Computed values

Within r2SCAN+U, Ba$_{2}$CaLaFe$_{4}$O$_{10}$ (space group Pmmm, no. 47) is found to have a bulk modulus B of 140 GPa.
The (116) face of Y$_{2}$Ge$_{5}$ (space group Immm, no. 71) was studied in r2SCAN (remark: perhaps lowered by a distortion), where its specific surface energy equals 0.92 J m-2.
MgTiVO4 (space group P4122) was studied in HSE06, where its calculated bandgap energy equals 1.66 eV.
Within HSE06, Cu3MoAsSe3 (space group Cmc21) is found to have a calculated smallest direct gap of 1.58 eV and a calculated band-gap energy (incl. SOC) of 1.25 eV.
KBa2VO5 (space group I4/mcm) was studied in r2SCAN, where its volumetric mass density equals 4.66 g/cm³, its formation energy with respect to competing phases equals 58 meV per atom and its cohesive energy E$_{c}$ equals 5.44 eV/atom.
Within r2SCAN, LaAs$_{3}$O$_{9}$ (space group C222$_{1}$, no. 20) is found to have a magnetization M of 0.00 Bohr magnetons per atom.
Within HSEsol, Zn$_{15}$InGe$_{15}$BiSb$_{32}$ (space group P1, no. 1) is found to have a calculated bandgap energy of 0.00 eV.
The (10-11) face of La$_{2}$Rh$_{3}$Si (space group R-3m, no. 166) was studied in RPBE (remark: on (10−11), next to La and Rh), where its RPBE energy barrier for dissociative chemisorption of N$_{2}$(g) equals 0.84 eV, its RPBE activation energy for N$_{2}$* dissociation equals 1.65 eV, its N$_{2}$ dissociation TS energy (RPBE) equals 0.84 eV and its RPBE dissociative adsorption energy of N$_{2}$ (adjacent fragments) equals -0.32 eV.
Ge4As2Te7 (space group R3m) was studied in rev-vdW-DF2, where its mean atomic volume equals 27.7 Å3/atom.
Within HSE06, the cerium manganese hafnium oxide CeMn2Hf2O8 (space group C2/m, No. 12) is found to have a maximum atomic magnetic moment μ$_{max}$ of 4.02 μB, a magnetization of 0.00 T and an energy by which FM order is favored over the best competing order of -41 meV per magnetic atom.
Within r2SCAN, MnP-type IrSi is found to have an RMS Fermi velocity v$_{F}$,rms of 4.96 10⁵ m/s, a plasma frequency along the a axis of 1.84 eV, a plasma frequency along the b axis of 5.66 eV and a ħω_p,c of 2.95 eV.
Within r2SCAN, Ca$_{2}$GaO$_{2}$(BO$_{3}$) (space group Ima2, no. 46) is found to have a bulk modulus B of 131 GPa.